Crystal; Space group; Theory; Lowest zone-center optical phonon frequency (negative if imaginary) [cm^-1]
Cr₄AgZnO₈; #216; PBEsol; 115.2
NbNi₂Cu₃Al₂; #156; SevenNet-0 (machine-learned potential); 70.99
Ag₂In₃Bi; #42; PET-OMat-S (machine-learned potential); 30.17
CaCu₂Se₂; #164; PBEsol; 51.62